DFT results

| Formula | Space group | System | Functional | Remark | Result | observed |
|---|---|---|---|---|---|---|
| Ca2Cu6Pt7AuO24 | P-1 | - | r2SCAN+U | - | K<sub>0</sub> 212 GPa | - |
| Ba23Sr6CuO30 | P1 | - | PBE0 | the magnetic order is undecided | magnetic moment per atom 0.02 μB per atom | - |
| HfZr<sub>2</sub>CTe | Pnma, no. 62 | - | r²SCAN | with most of the surface rearranged | elongation of the equilibrium crystal shape 1.19; flatness of the Wulff polyhedron 2.19; area fraction of the dominant facet family in the Wulff shape 46 %; average surface energy of the equilibrium crystal shape 0.93 J/m^2; formation energy of a 5-nanometer particle -0.555 eV per atom; equilibrium crystal shape (ECS) sphericity Ψ 0.82 | - |
| B2AsP | I-42d | (211) surface | r²SCAN | may be polar | E<sub>surf</sub> 1.86 J/m^2 | - |
| Pt<sub>8</sub>Hg | P-3m1, no. 164 | - | r²SCAN | - | calculated energy gap 0.00 eV | - |
| SrZr<sub>3</sub>C<sub>2</sub>N<sub>2</sub> | R-3m, no. 166 | - | r²SCAN | - | shear modulus G 141 GPa; Young's modulus (Y) 340 GPa | - |
| ScSn<sub>3</sub> (100) | Cmcm, no. 63 | - | PET-MAD, on structures that it relaxed and DFT didn't | on the ScSn2 side of (100), with the saddle 0.58 eV below the gas | dissociative adsorption barrier of gas-phase NH<sub>3</sub> (MLIP, on MLIP-relaxed structures) 0.00 eV | - |
| SrCu<sub>2</sub>O<sub>2</sub> (100) | I4<sub>1</sub>/amd, no. 141 | a different cut | r²SCAN | may be polar | E<sub>surf</sub> 0.96 J/m^2 | - |
| Zn<sub>7</sub>Sn(SH)<sub>8</sub>Cl<sub>8</sub> (12-1) | P1, no. 1 | - | r²SCAN | perhaps lowered by a distortion | E<sub>surf</sub> 0.23 J/m^2 | - |
| CoNi<sub>3</sub> | Cmmm, no. 65 | - | r²SCAN | - | shear modulus G 100 GPa; Young's modulus (Y) 261 GPa | - |
| potassium oxalate | P2<sub>1</sub>/c, no. 14 | - | r2SCAN+rVV10 | - | magnetic moment per atom 0.00 μB per atom | - |
| Li<sub>6</sub>Ba<sub>8</sub>Mg<sub>2</sub>NF<sub>23</sub> (110) | Immm, no. 71 | - | r²SCAN | about 1.3 eV more on a face of like energy | electron affinity at the semilocal level -0.04 eV; ionization potential (semilocal DFT) 2.94 eV | - |
| TaW5Si2 | Pmma | (001) surface | r²SCAN | on (001), nearest to Si | H<sub>2</sub>O dissociation barrier starting from the gas-phase molecule at the r2SCAN level 0.10 eV; r2SCAN activation energy for dissociation of adsorbed H<sub>2</sub>O 0.31 eV; E<sub>TS</sub> for H<sub>2</sub>O dissociation in r2SCAN 0.1 eV | - |
| Tm<sub>6</sub>C<sub>3</sub>Te<sub>2</sub> | C2/m, no. 12 | neutral vacant Te site (Va<sub>Te</sub>) | r2SCAN+rVV10 | 4f moments left out | total magnetic moment change ΔM upon vacancy formation 0.65 Bohr magnetons | - |
| Ti<sub>2</sub>Fe<sub>2</sub>Os<sub>2</sub>AlSb (100) | P-4m2, no. 115 | treated as non-magnetic | r²SCAN | - | E<sub>surf</sub> 2.78 J/m^2 | - |
| Rb<sub>2</sub>AgSbO<sub>4</sub> | P4/mmm, no. 123 | - | DD-r2SCANH with spin-orbit coupling | - | calculated energy gap 2.13 eV | - |
| Ba4Sb2O | Pcca | elements: metals | r²SCAN | another defect is cheaper | lowest E<sub>f</sub> (antisite pair) 2.25 eV | - |
| NaSr<sub>4</sub>GeSe<sub>4</sub> | P-4, no. 81 | treated as non-magnetic | r²SCAN | - | ΔE<sub>f</sub> -1.89 eV per atom | - |
| ordered ZnSn<sub>0.5</sub>Ge<sub>0.5</sub>N<sub>2</sub> | Pc, no. 7 | - | r2SCAN+rVV10 | - | calculated energy gap 1.28 eV | - |
| Sc5GeS4 | I4/m | - | r²SCAN | - | calculated energy gap 0.00 eV | - |
| 4H-gallium arsenide | P6<sub>3</sub>mc, no. 186 | - | HSE | - | calculated smallest direct gap 1.36 eV; calculated band gap in the presence of spin-orbit coupling 1.24 eV | GaAs (F-43m): band gap = 1.43 eV (bulk); GaAs (phase not stated): band gap = 1.4 eV (direct, absorption edge) |
| Ba10CuB5N12 | Imma | - | r2SCAN+rVV10 | - | calculated energy gap 1.17 eV | - |
| Hf<sub>4</sub>Zr<sub>2</sub>Sn<sub>3</sub>N<sub>4</sub> | P3m1, no. 156 | - | r²SCAN | - | shear modulus G 92 GPa; Young's modulus (Y) 231 GPa | - |
| HfNi<sub>3</sub>Cu<sub>2</sub> (11-20) | R3m, no. 160 | treated as non-magnetic | r²SCAN | - | E<sub>surf</sub> 2.28 J/m^2 | - |